First-principles data

With DFT (r2SCAN), we obtain for Ag2ScGaS4 in I-4 an ab-plane hole mass of 3.3 m_e and a hole effective mass along [001] of 3.2 m_e.
Calculations on Ca4AsNTe in Cmcm with r2SCAN+rVV10 yield an effective mass of holes in the a direction of 0.41 m_e, a hole effective mass along [001] of 0.41 m_e and an effective mass of holes in the b direction of 0.83 m_e.
Calculations on Mg3In4Ga in I4/mmm with DFT (r2SCAN) yield a formation energy per atom of -0.08 eV/atom.
Calculations on AgGaSnTe4 in I-4 with hybrid DFT (HSE06) yield a calculated minimum direct energy gap of 1.45 eV, a calculated energy gap including spin-orbit interaction of 0.93 eV and a calculated direct gap Eg,dir with spin-orbit coupling included of 1.15 eV.
Calculations on La6Mg2FeCo in R3m with DFT (r2SCAN) yield a Bader partial charge averaged over La sites of 0.77 e, a Bader partial charge averaged over Mg sites of -1.01 e, a Bader partial charge averaged over Fe sites of -1.23 e and a Bader partial charge averaged over Co sites of -1.38 e.
Calculations on BiCoS2 in R-3m with DFT (r2SCAN) yield a Co quadrupolar coupling magnitude of 26.1 MHz, a frequency of the uppermost Co NQR line of 5.60 MHz, a S-site Vzz of 2.90 ×10²¹ V/m², a ηQ(S) of 0.00, a S quadrupolar coupling magnitude of 4.87 MHz and a frequency of the uppermost S NQR line of 2.43 MHz.
With DFT (r2SCAN), we obtain for Cu3Ag in R-3m a color coordinate L* of 87, a CIE a* of 1, a yellowness (b*) of 11 and a C* value in CIELAB color space of 11.
Calculations on V3CoRu2 in P4/mmm with DFT (r2SCAN) yield a Co local moment of 1.58 μB and a Ru local moment of -0.06 μB.
With DFT (r2SCAN), we obtain for Sr5Pt4 in Pnma a mean atomic volume of 27.9 Å3/atom.
Calculations on orthorhombic PbCl2 with DFT (r2SCAN) yield a r2SCAN band gap without spin-orbit coupling of 4.30 eV. Measurements on it find a band gap of 4.86 eV (orthorhombic, 5 K, from n=1 and n=2 excitons, assumed hydrogenic, exciton series).
Calculations on BiTa7O19 in P-6c2 with DFT (r2SCAN) yield a Bi-site Vzz of 7.95 ×10²¹ V/m², a ηQ(Bi) of 0.00, a Bi quadrupolar coupling magnitude of 81.2 MHz and a frequency of the uppermost Bi NQR line of 13.5 MHz.
Calculations on Cs2CaTe2 in Ibam with r2SCAN+rVV10 yield a formation energy per atom of -1.49 eV/atom.
With DFT (r2SCAN), we obtain for Zr3C2N in P-3m1 a bulk modulus B of 240 GPa.
With DFT (r2SCAN), we obtain for KTlTcF6 in P-31c an ab-plane hole mass of 9.7 m_e.
With DFT (r2SCAN), we obtain for Y3RuAg in C2/m a stiffness matrix element C11 of 144 GPa, a stiffness matrix element C12 of 39.9 GPa, a stiffness matrix element C13 of 38.2 GPa, a stiffness matrix element C22 of 114 GPa, a stiffness matrix element C23 of 45.4 GPa and a stiffness matrix element C33 of 95.3 GPa.
Calculations on RbKAg2Br4 in I222 with r2SCAN+rVV10 yield an effective mass of holes in the b direction of 0.46 m_e, an effective mass of holes in the a direction of 0.49 m_e and a hole effective mass along [001] of 2.0 m_e.
Calculations on ScPdGe in P-62m with DFT (r2SCAN) yield a formation energy per atom of -0.97 eV/atom.
With DFT (r2SCAN), we obtain for Sc4Ru2PdIn in R-3m a 5s orbital population per In atom (occupied states) of 1.2, an EF-referenced center of mass of the occupied In 5s partial DOS of -6.42 eV, a 5p orbital population per In atom (occupied states) of 2.6 and an EF-referenced center of mass of the occupied In 5p partial DOS of -2.51 eV.
Calculations on Ta2Nb3B6 in Cmmm with DFT (r2SCAN) yield a stiffness matrix element C44 of 246 GPa, a stiffness matrix element C55 of 260 GPa and a stiffness matrix element C66 of 209 GPa.
With DFT (r2SCAN), we obtain for MgTiZn2 in Fm-3m an imaginary dielectric function ε2 (interband only) at 0.5 eV of 79, an imaginary dielectric function ε2 (interband only) at 0.75 eV of 50, an imaginary dielectric function ε2 (interband only) at 1 eV of 25, an imaginary dielectric function ε2 (interband only) at 1.25 eV of 19, an imaginary dielectric function ε2 (interband only) at 1.5 eV of 18 and an imaginary dielectric function ε2 (interband only) at 2 eV of 17.
Calculations on Ba5Mg4Au4 in I4/m with DFT (r2SCAN) yield a color coordinate L* of 82, a CIE a* of 1, a yellowness (b*) of 3 and a C* value in CIELAB color space of 3.
With r2SCAN+rVV10, we obtain for GeS2 in Ibam a rate of change of the band gap with pressure of -210 meV/GPa, a calculated ∂Eg/∂(ln V) of 2.38 eV, a calculated slope of the minimum direct gap vs. ln(V/V0) of 1.15 eV and an inverse volume compressibility of 11.3 GPa. Experiment gives GeS2 (amorphous) a bulk modulus of 13.5 GPa.
Calculations on Pd4In3 in R-3 with DFT (r2SCAN) yield a mean atomic volume of 17.1 Å3/atom.
Calculations on ZrGeTeSe3 in Cmc2_1 with r2SCAN+rVV10 yield a me* of 0.52 m_e.
Calculations on PdAu3Zn8 in P1 with DFT (r2SCAN) yield a D(EF) with spin-orbit interaction of 0.26 per eV per atom.
With DFT (r2SCAN), we obtain for Ni9InGe2 in P4/mmm a DOS(EF) of 0.69 per eV per atom.
With r2SCAN+U+rVV10, we obtain for KIn2CrCl6 in P2_1/c a distance between the nearest chromium and chlorine atoms of 2.36 Å, a distance between the nearest indium and chlorine atoms of 3.02 Å and a distance between the nearest potassium and chlorine atoms of 3.03 Å.
Calculations on Sr2CoZnN in P4/mmm with r2SCAN+SOC yield a cobalt orbital moment m_orb for S ∥ c of 0.037 μB, a zinc orbital moment m_orb for S ∥ c of -0.003 μB, a Co orbital magnetic moment (spin quantization axis along a) of 0.055 μB and a Zn orbital magnetic moment (spin quantization axis along a) of -0.002 μB.
Calculations on FrBaNbS4 in P2_1/m with r2SCAN+SOC yield a valence-band spin splitting Δv of 0.00 meV, a spin-splitting coefficient αVB of 0.00 eV Å, a CB spin splitting of 0.00 meV and a linear spin-splitting coefficient of the conduction band of 0.00 eV Å.
With DFT (r2SCAN), we obtain for Y3Fe7Co2 in R-3m an Y 4d partial density of states at the Fermi level per eV per Y atom of 0.38, a Fe 3d partial density of states at the Fermi level per eV per Fe atom of 0.49 and a Co 3d partial density of states at the Fermi level per eV per Co atom of 0.34.
With r2SCAN+rVV10, we obtain for Ba2SrZn2Ge2 in R-3m a 4p orbital population per Ge atom (occupied states) of 4.3 and an EF-referenced center of mass of the occupied Ge 4p partial DOS of -2.16 eV.
With DFT (r2SCAN), we obtain for RhIrAl2 in Fm-3m a mean Bader atomic volume of rhodium of 19.6 Å^3, a mean Bader atomic volume of iridium of 24.7 Å^3 and a mean Bader atomic volume of aluminum of 4.5 Å^3.